Computed values

gas-phase reaction Al(CH3)2Cp → Al(CH3) + cyclo[CH(CH3)CHCHCHCH]
functional: r²SCAN+rVV10//PBE0-D3(BJ)
remark: not checked against measurements
reaction enthalpy at 298 K: 258.6 kJ/mol

gas-phase ion-pair formation e⁻ + TiCpH2 → TiCpH⁺ + H⁻ + e⁻
functional: r²SCAN-D4//ωB97X-D3(BJ)
remark: not checked against measurements
thermochemical threshold energy at 0 K: 8.31 eV